DFT results

(101)-oriented alpha-cristobalite SiO$_{2}$ with 4.9 Q3 Si-OH surface sites per nm², band of the antisymmetric C-H stretch of CH2 bonded to C and O (3 modes per cell) at the reacting site after the step O-H* + Hf(OEt)4 → O-Hf(OEt)3* + EtOH, 1.6 nm² cell; r2SCAN+rVV10 (remark: such values missed their lab check in r2SCAN+rVV10; the product may have lower forms); ν̃_harm of the band's lowest-wavenumber component 3012 cm⁻¹; upper end of the band's harmonic frequency range 3024 cm⁻¹; ν̃_harm (E ⊥ surface) 3023 cm⁻¹; infrared absorption wavenumber (harmonic approx., in-plane field) 3018 cm⁻¹
bare (0001)-oriented Ru, band of the antisymmetric stretch of H bonded to Ru and Si (mixed with the symmetric stretch of H bonded to Ru and Si; 2 modes per cell) at the reacting site before the step SiH2Cl* → SiH2* + Cl* (earlier: SiH2Cl2 dissociates at its bond to Cl), 1.0 nm² cell; r2SCAN+rVV10 (remark: such values missed their lab check in r2SCAN+rVV10; two H had left the Si atom beforehand, which the equation doesn't show); ν̃_harm of the band's lowest-wavenumber component 513 cm⁻¹; upper end of the band's harmonic frequency range 533 cm⁻¹
otherwise H-covered Si(110), band of the Si-H stretch of SiH bonded to three Si (2 modes per cell) beside the reacting site before the step SiH3Cl(g) → SiH3* + Cl* (at two bonded surface atoms (bare Si and bare Si)), 1.3 nm² cell; r2SCAN+rVV10; ν̃_harm of the band's lowest-wavenumber component 2140 cm⁻¹; upper end of the band's harmonic frequency range 2155 cm⁻¹